First-principles data

DFT (r2SCAN) predicts that the (100) surface of Co5Pt4Ni4 (I4/m) (9.2 Å film) has a density of states within about 0.2 eV of the Fermi energy of 0.928 states/eV per atom, a spin polarization ratio near the Fermi energy of -73.84 % and a largest local magnetic moment (spin contribution) of 2.209 Bohr magnetons. hybrid DFT (HSE06) gives a (110) film of YPdNiIn (about 9 Å thick, with Pb for the outermost In) a density of states within about 0.2 eV of the Fermi energy of 0.481 states/eV per atom. DFT-PBEsol gives the (110) surface of VFeGa (I4mm) (14.1 Å film) a density of states within about 0.2 eV of the Fermi energy of 0.829 states/eV per atom. DFT (LDA) predicts that HfZr2Se3Te3 (Cm) has a density of states within about 0.2 eV of the Fermi energy of 0.205 states/eV per atom. DFT-PBEsol gives Ca2MgAu (P4/mmm) (remark: doubtful) a density of states within about 0.2 eV of the Fermi energy of 0.712 states/eV per atom. DFT-PBEsol gives a (0001)-oriented slab of Mn2Bi3 (about 9 Å thick, with Ti for the outermost Mn) a density of states within about 0.2 eV of the Fermi energy of 0.679 states/eV per atom, a spin polarization ratio near the Fermi energy of -30.21 % and a largest local magnetic moment (spin contribution) of 3.037 Bohr magnetons. r2SCAN+rVV10 predicts that a (0001) slab of CrPt3 (P63/mmc) (11.2 Å film) has a density of states within about 0.2 eV of the Fermi energy of 1.258 states/eV per atom, a spin polarization ratio near the Fermi energy of 45.09 % and a largest local magnetic moment (spin contribution) of 3.577 Bohr magnetons. hybrid DFT (HSE06) predicts that a (101)-oriented slab of Ru2PtAl3 (about 11 Å thick ({310} on the underlying cubic axes)) has a density of states within about 0.2 eV of the Fermi energy of 0.257 states/eV per atom. r2SCAN+SOC predicts that a (11-20) slab of NaZr2AsTe2 (R-3m) (7.9 Å film) has a density of states within about 0.2 eV of the Fermi energy of 0.427 states/eV per atom. DFT (r2SCAN) gives a (100) slab of CoCu4Al5 (C2/m) (10.0 Å film) (remark: doubtful) a density of states within about 0.2 eV of the Fermi energy of 0.421 states/eV per atom. MGGAC gives Ru2PtNiAl4 (P4mm) a density of states within about 0.2 eV of the Fermi energy of 0.331 states/eV per atom. BEEF-vdW predicts that a (100) slab of VFePt2 (Pmmn) (8.6 Å film) (remark: doubtful) has a density of states within about 0.2 eV of the Fermi energy of 0.743 states/eV per atom, a spin polarization ratio near the Fermi energy of -49.59 % and a largest local magnetic moment (spin contribution) of 2.877 Bohr magnetons. DFT-PBEsol gives a (110) slab of Co2Hf3Si4 (C2/m) (14.2 Å film) a density of states within about 0.2 eV of the Fermi energy of 0.639 states/eV per atom. DFT-PBEsol predicts that the (100) surface of Nb5In2 (C2/m) (5.0 Å film) (remark: doubtful) has a density of states within about 0.2 eV of the Fermi energy of 1.224 states/eV per atom. r2SCAN+SOC gives the (010) surface of Ti2Nb3N5 (C2/m) (8.6 Å film) a density of states within about 0.2 eV of the Fermi energy of 0.385 states/eV per atom. MS-B86bl gives ZrPtSi2 (Cmcm) a density of states within about 0.2 eV of the Fermi energy of 0.184 states/eV per atom.